Computed values

Task: estimate the DFT-PBEsol result for the (100) surface of Au4In2SnSb (space group I4/mmm) (14.0 Å film).
Answer: work function Φ 4.37 eV